| compound | symmetry | theory | surface energy [J/m2] |
|---|---|---|---|
| C3SnTi4 (10-12) surface | P63/mmc, No. 194 | r2SCAN meta-GGA | 2.0 |